{"formula": "low-density amorphous InGaZnO₄ (5.53 g/cm³)", "case": "Ga atom (neighbours O at 1.81, 1.83, 1.84 and 1.86 Å; nearest metal Zn at 3.03 Å), quenched sample no. 1, free of defects", "xc": "LAK ΔSCF on r²SCAN geometries", "remark": "not checked against measurements; a learned potential made the glass", "ΔE_B(Ga 2p) with respect to the pristine-film Ga average [eV]": -0.71}
{"formula": "Al2O3 on Al0.25Ga0.75N(0001)", "case": "Ga atom (bonded to 3 N at 1.87 to 1.90 Å; 2.2 Å from the defect's centre; 1.3 Å into the Al0.25Ga0.75N from the interface at the Ga face (0001) of Al0.25Ga0.75N) at an O vacancy (charge +2; 0.8 Å into the amorphous Al2O3 from the interface at the Ga face (0001) of Al0.25Ga0.75N) in a stack", "xc": "r²SCAN ΔSCF on HSE06 geometries", "remark": "atoms' shifts narrowly missed their lab check; one small model of the interface; the glass has partly ordered", "ΔE_B(Ga 2p) relative to the same atom in the defect-free system [eV]": 1.57}
{"formula": "amorphous In-Ga-O with In:Ga = 1:1", "case": "Ga atom (with a share of the trapped electrons; neighbours O at 1.88, 1.90 and 1.96 Å; nearest metal Ga at 2.43 Å; 3.1 Å from the defect) at interstitial H (charge -1; as a hydroxyl; nearest metals Ga at 2.4 Å, In at 2.6 Å, Ga at 2.9 Å, Ga at 3.0 Å and Ga at 3.1 Å)", "xc": "HSE06 ΔSCF on r²SCAN geometries", "remark": "not checked against measurements; a learned potential made the glass; metals trap two of the electrons, and in HSE06 such forms are almost never as stable as charge +1; includes a lasting rearrangement of the glass; without the cell's charged background, about 0.2 eV higher per unit of positive charge", "ΔE_B(Ga 2p) with respect to the pristine-film Ga average [eV]": -0.44}
{"formula": "amorphous Ga2O3", "case": "Ga atom (with a share of the trapped electrons; neighbours O at 1.88, 1.97 and 1.99 Å; nearest metal Ga at 2.67 Å; 1.55 Å from the defect) at an O vacancy (charge 0; the missing O was bonded to 3 Ga; nearest metals Ga at 1.5 Å, Ga at 1.6 Å, Ga at 2.2 Å, Ga at 3.4 Å and Ga at 3.5 Å)", "xc": "r²SCAN ΔSCF", "remark": "not checked against measurements; a learned potential made the glass", "ΔE_B(Ga 2p) with respect to the pristine-film Ga average [eV]": -0.64}
{"formula": "amorphous In-Ga-Zn oxide (In:Ga:Zn = 1:2:1)", "case": "Ga atom (neighbours O at 1.85, 1.86 and 1.93 Å; H at 1.54 Å; nearest metal Ga at 2.86 Å; 1.54 Å from the defect) at interstitial H (charge -1; as H on metal; nearest metals Ga at 1.5 Å, Ga at 2.7 Å, In at 2.8 Å, Ga at 3.0 Å and Ga at 3.0 Å)", "xc": "r²SCAN ΔSCF", "remark": "not checked against measurements; a learned potential made the glass; usually not the lowest form at this charge; includes a lasting rearrangement of the glass; without the cell's charged background, about 0.2 eV higher per unit of positive charge", "ΔE_B(Ga 2p) with respect to the pristine-film Ga average [eV]": -0.59}
{"formula": "amorphous Ga-Zn oxide (Ga:Zn = 2:1)", "case": "Ga atom (with a share of the trapped electrons; neighbours O at 1.90, 1.95 and 1.95 Å; nearest metal Ga at 2.50 Å; 1.09 Å from the defect) at an O vacancy holding one H (charge -1; as H on metal; the missing O was bonded to 2 Ga and 2 Zn; nearest metals Ga at 1.1 Å, Ga at 1.7 Å, Zn at 2.5 Å, Ga at 3.2 Å and Zn at 3.4 Å)", "xc": "r²SCAN ΔSCF", "remark": "not checked against measurements; a learned potential made the glass; metals trap two of the electrons, and in HSE06 such forms are almost never as stable as charge +1; includes a lasting rearrangement of the glass; without the cell's charged background, about 0.2 eV higher per unit of positive charge", "ΔE_B(Ga 2p) with respect to the pristine-film Ga average [eV]": -0.38}
{"formula": "wurtzite GaN", "sg": "P63mc", "case": "As on N's site next to interstitial Ga, charge +1, atom: Ga with 2 N at 1.96 to 1.97 Å, 3 Ga at 2.15 to 2.67 Å and 1 As at 2.43 Å, part of the defect", "xc": "PBEsol ΔSCF on r²SCAN geometries", "remark": "such values missed their lab check, which had only other elements", "Ga 2p core-level binding energy shift from the defect-free crystal [eV]": 0.39}
{"formula": "amorphous InGaZnO_x (In/Ga/Zn molar ratio 3/1/2)", "case": "Ga atom (neighbours O at 1.81, 1.85, 1.89 and 1.90 Å; nearest metal In at 3.29 Å), quenched sample no. 5, free of defects", "xc": "LAK ΔSCF on r²SCAN geometries", "remark": "not checked against measurements; a learned potential made the glass", "ΔE_B(Ga 2p) with respect to the pristine-film Ga average [eV]": -0.03}
{"formula": "amorphous In-Ga oxide (In:Ga = 3:1)", "case": "Ga atom (with a share of the trapped electrons; neighbours O at 1.86, 1.88 and 1.94 Å; nearest metal In at 2.66 Å; 1.47 Å from the defect) at an O vacancy (charge 0; the missing O was bonded to 3 In and 1 Ga; nearest metals Ga at 1.5 Å, In at 1.8 Å, In at 2.4 Å, In at 3.3 Å and Ga at 3.3 Å)", "xc": "r²SCAN ΔSCF", "remark": "not checked against measurements; a learned potential made the glass", "ΔE_B(Ga 2p) with respect to the pristine-film Ga average [eV]": -0.35}
{"formula": "gallium arsenide", "case": "boron-for-gallium substitution adjacent to a hydrogen interstitial, charge +1, atom: Ga with 1 H at 1.92 Å and 3 As at 2.39 to 2.40 Å, 1.9 Å from the defect", "xc": "r²SCAN ΔSCF", "remark": "such values missed their lab check, which had only other elements; one k-point can split like atoms by about 0.3 eV", "Ga 2p core-level binding energy shift from the defect-free crystal [eV]": 0.75, "initial-state component of the gallium 2p XPS chemical shift, referenced to the defect-free host [eV]": 0.77, "final-state contribution to the Ga 2p core-level shift relative to the perfect crystal [eV]": -0.02}
{"formula": "amorphous InGaZnO_x (In/Ga/Zn molar ratio 2/3/1)", "case": "metal atom (of those within 4 Å) whose 1s level changes most at interstitial H (charge +1)", "xc": "LAK ΔSCF on r²SCAN geometries", "remark": "not checked against measurements; a learned potential made the glass; without the cell's charged background, about 0.2 eV higher per unit of positive charge", "Ga 2p ⟨ΔE_b⟩ over 5 Ga sites (zero at the mean Ga binding energy of the film without defects) [eV]": 0.30, "minimum Ga 2p core-level shift (CLS) across 5 Ga sites, referenced to the mean Ga binding energy in the defect-free film [eV]": -0.09, "maximum ΔE_B(Ga 2p) over 5 Ga-occupied sites, referenced to the mean for Ga in the defect-free film [eV]": 0.55}
{"formula": "amorphous InGaZnO_x (In/Ga/Zn molar ratio 5/1/6)", "case": "Ga atom (neighbours O at 1.81, 1.87, 1.93 and 1.98 Å; H at 1.83 Å; nearest metal In at 3.01 Å; 1.83 Å from the defect) at an O vacancy holding one H (charge +1; as H on metal; the missing O was bonded to 1 In, 1 Ga and 2 Zn; nearest metals Ga at 1.8 Å, Zn at 2.0 Å, In at 2.1 Å, Zn at 2.7 Å and Zn at 3.0 Å)", "xc": "LAK ΔSCF on r²SCAN geometries", "remark": "not checked against measurements; a learned potential made the glass; without the cell's charged background, about 0.2 eV higher per unit of positive charge", "ΔE_B(Ga 2p) with respect to the pristine-film Ga average [eV]": 0.20}
{"formula": "amorphous In-Ga-Zn oxide (In:Ga:Zn = 1:3:2)", "case": "Ga atom (neighbours O at 1.80, 1.83 and 1.88 Å; H at 1.63 Å; nearest metal Ga at 3.05 Å; 1.63 Å from the defect) at an O vacancy holding two H (charge 0; as two H on metals; the missing O was bonded to 2 Ga and 1 Zn; nearest metals Ga at 1.9 Å, Ga at 2.0 Å, Zn at 2.2 Å, Ga at 3.1 Å and Ga at 3.2 Å)", "xc": "LAK ΔSCF on r²SCAN geometries", "remark": "not checked against measurements; a learned potential made the glass", "ΔE_B(Ga 2p) with respect to the pristine-film Ga average [eV]": -0.06}
{"formula": "Al₂O₃ on In₀.₅Ga₀.₅As(001) (As-term.)", "case": "Ga atom (bonded to 4 As at 2.47 to 2.59 Å; 2.6 Å into the In0.5Ga0.5As from the interface) in a stack", "xc": "r²SCAN ΔSCF on HSE06 geometries", "remark": "atoms' shifts narrowly missed their lab check; one small model of the interface; the alloy is an ordered stand-in", "ΔBE(Ga 2p) vs. the In₀.₅Ga₀.₅As interior mean [eV]": 0.04}
{"formula": "Al2O3 on As-terminated GaAs(001)", "case": "Ga atom (bonded to 4 As at 2.44 to 2.51 Å; 2.3 Å into the GaAs from the interface) in a stack", "xc": "r²SCAN ΔSCF on HSE06 geometries", "remark": "atoms' shifts narrowly missed their lab check; one small model of the interface", "ΔBE(Ga 2p) vs. the GaAs interior mean [eV]": 0.04}
{"formula": "amorphous Ga-Zn-O with Ga:Zn = 1:1", "case": "Ga atom (with a share of the trapped electrons; neighbours O at 1.83, 1.90 and 1.95 Å; nearest metal Ga at 2.38 Å; 2.29 Å from the defect) at an O vacancy holding one H (charge -1; as H on metal; the missing O was bonded to 3 Ga; nearest metals Ga at 1.8 Å, Ga at 1.9 Å, Ga at 2.3 Å, Zn at 3.1 Å and Zn at 3.2 Å)", "xc": "HSE06 ΔSCF on r²SCAN geometries", "remark": "not checked against measurements; a learned potential made the glass; metals trap two of the electrons, and in HSE06 such forms are almost never as stable as charge +1; without the cell's charged background, about 0.2 eV higher per unit of positive charge", "ΔE_B(Ga 2p) with respect to the pristine-film Ga average [eV]": -0.46}
{"formula": "amorphous InGaZnO_x (In/Ga/Zn molar ratio 3/1/1)", "case": "Ga atom (with a share of the trapped electrons; neighbours O at 1.85, 1.87 and 1.98 Å; nearest metal In at 2.67 Å; 4.91 Å from the defect) at an O vacancy holding one H (charge -1; as H on metal; the missing O was bonded to 3 In and 1 Ga; nearest metals Ga at 1.7 Å, In at 2.4 Å, In at 2.6 Å, In at 2.9 Å and In at 3.4 Å)", "xc": "LAK ΔSCF on r²SCAN geometries", "remark": "not checked against measurements; a learned potential made the glass; it may ionize in a larger cell; metals trap two of the electrons, and in HSE06 such forms are almost never as stable as charge +1; includes a lasting rearrangement of the glass; without the cell's charged background, about 0.2 eV higher per unit of positive charge", "ΔE_B(Ga 2p) with respect to the pristine-film Ga average [eV]": -0.92}
{"formula": "gallium phosphide", "case": "gallium self-interstitial, charge +1, atom: Ga with 4 P at 2.30 to 2.46 Å and 1 Ga at 2.57 Å, bonded to the defect's own Ga", "xc": "PBEsol ΔSCF on r²SCAN geometries", "remark": "such values missed their lab check, which had only other elements", "Ga 2p core-level binding energy shift from the defect-free crystal [eV]": 0.43}
{"formula": "amorphous Ga-Zn-O with Ga:Zn = 1:2", "case": "Ga atom (neighbours O at 1.91, 1.93, 1.93, 1.96 and 1.97 Å; nearest metal Zn at 2.77 Å; 3.17 Å from the defect) at interstitial H (charge +1; as a hydroxyl; nearest metals Zn at 2.5 Å, Zn at 2.5 Å, Zn at 2.7 Å, Zn at 2.9 Å and Zn at 3.2 Å)", "xc": "r²SCAN ΔSCF", "remark": "not checked against measurements; a learned potential made the glass; includes a lasting rearrangement of the glass; without the cell's charged background, about 0.2 eV higher per unit of positive charge", "ΔE_B(Ga 2p) with respect to the pristine-film Ga average [eV]": -0.13}
{"formula": "pseudomorphic Al0.25Ga0.75N on GaN(0001)", "case": "Ga atom (bonded to 4 N at 1.95 to 1.96 Å; 6.1 Å into the Al0.25Ga0.75N from the interface at the N face (000-1) of GaN) in a stack", "xc": "PBEsol ΔSCF on HSE06 geometries", "remark": "atoms' shifts narrowly missed their lab check; one small model of the interface; the alloy is an ordered stand-in; includes this model's interface dipole", "ΔBE(Ga 2p) vs. the GaN interior mean [eV]": 0.10, "gallium 2p binding energy shift excluding final-state effects, measured from the average line inside the GaN [eV]": 0.06, "Ga 2p final-state shift vs. the mean BE inside the GaN layer [eV]": 0.04}
{"formula": "amorphous InGaZnO_x (In/Ga/Zn molar ratio 2/1/1)", "case": "Ga atom (neighbours O at 1.82, 1.88 and 1.88 Å; H at 1.63 Å; nearest metal Zn at 3.15 Å; 1.63 Å from the defect) at an O vacancy holding one H (charge -1; as H on metal; the missing O was bonded to 2 Ga and 1 Zn; nearest metals Ga at 1.7 Å, Ga at 1.9 Å, Zn at 2.4 Å, Ga at 2.6 Å and Ga at 3.7 Å)", "xc": "r²SCAN ΔSCF", "remark": "not checked against measurements; a learned potential made the glass; the structure isn't a minimum in HSE06; metals trap two of the electrons, and in HSE06 such forms are almost never as stable as charge +1; without the cell's charged background, about 0.2 eV higher per unit of positive charge", "ΔE_B(Ga 2p) with respect to the pristine-film Ga average [eV]": 0.27}
{"formula": "amorphous Ga-Zn oxide (Ga:Zn = 5:1)", "case": "Ga atom (neighbours O at 1.88, 1.91, 2.04 and 2.07 Å; H at 1.59 Å; nearest metal Ga at 2.90 Å; 1.58 Å from the defect) at an O vacancy holding one H (charge -1; as H on metal; the missing O was bonded to 3 Ga; nearest metals Ga at 1.5 Å, Ga at 1.7 Å, Ga at 1.9 Å, Ga at 3.3 Å and Ga at 3.5 Å)", "xc": "HSE06 ΔSCF on r²SCAN geometries", "remark": "not checked against measurements; a learned potential made the glass; metals trap two of the electrons, and in HSE06 such forms are almost never as stable as charge +1; without the cell's charged background, about 0.2 eV higher per unit of positive charge", "ΔE_B(Ga 2p) with respect to the pristine-film Ga average [eV]": -0.37}